| Compound | Symmetry | Case | Method | Energy relative to the unstrained cell [meV/atom] | Mean in-plane stress, positive in tension [GPa] |
|---|---|---|---|---|---|
| Fe<sub>5</sub>B<sub>2</sub>P | I4/mcm | under biaxial strain of +3% in the (001) plane | PET-OMat-S (machine-learned potential) | 15.04 | 8.342 |